- Ce2PuO4Se (space group #123): r2SCAN+U shortest Ce–O bond length 2.31 Å, shortest Pu–O bond length 2.38 Å, shortest Ce–Se bond length 3.38 Å
- Mg3IrGa3Ge2 (space group #189): r²SCAN calculated E_g^SOC 0.00 eV